First-principles data

Q: What does TASK give for O vacancy with added H near the amorphous La2O3/amorphous SiO2 interface (0.3 Å into the amorphous SiO2 from interface 1) (remark: one site in one model; a metastable level in HSE06; includes a wider rearrangement of the stack; its depth differs with its charge; the same calculation in HSE06 missed its lab check)?
A: The 0/-1 trap level above the valence band edge of amorphous La2O3 is 3.55 eV.